Calculated properties

* Zn4InGaO7 (P6_3/mmc), -3.6% equibiaxial strain in (11-20): PBEsol+D3(BJ) calculated bandgap energy 1.01 eV [measured: Zn4InGaO7 (amorphous): optical gap 2.85 eV (298 K, nominal target composition, film Zn content differs, Tauc plot)]
* Co3Ga2Ge (Cmmm), +1.2% shear strain between [100] and [001]: PBEsol+DMFT maximum PM-phase persistent d-shell moment 0.315 μB, largest unscreened (instantaneous) d-shell local moment 1.378 μB, m*/m_band 1.616
* AuZn5 (P-62m), under an applied pressure of 10 GPa: HSE06 mean density of states in a window of roughly ±0.2 eV centred on EF 0.130 states/eV per atom
* VMo3N4 (P-3m1): LDA mean atomic volume 9.3 Å³/atom
* Zr2Cu3Ga (R-3m): r²SCAN+D3(BJ)-ATM net magnetization 0.41 Bohr magnetons per atom
* Y4SbP2Se (P2/m), at the lattice parameters of Y4AsP2Se: HSE06 mean density of states in a window of roughly ±0.2 eV centred on EF 0.208 states/eV per atom
* V2CN (P3m1), on the lattice of Ta2CN: PBEsol net magnetization 0.33 Bohr magnetons per atom
* TiMoS2Te2 (P-6m2): optB88-vdW net magnetization 0.03 Bohr magnetons per atom
* Ga2SbTe2Se2 (Cm): r²SCAN mean density of states in a window of roughly ±0.4 eV centred on EF 0.425 states/eV per atom, maximum phonon frequency at Γ (simulation cell) 260.5 cm-1
* LaAu2Zn2 (I4/mmm), under uniaxial strain of +1.5% in the [001] direction: r²SCAN min. optical phonon freq. at Γ (imag. as negative) 53.30 cm-1
* SrBi2S4 (R-3m): LDA mean atomic volume 25.1 Å³/atom
* InGa2BAs4 (R3m), -1.6% equibiaxial strain in (0001): r²SCAN min. optical phonon freq. at Γ (imag. as negative) 42.01 cm-1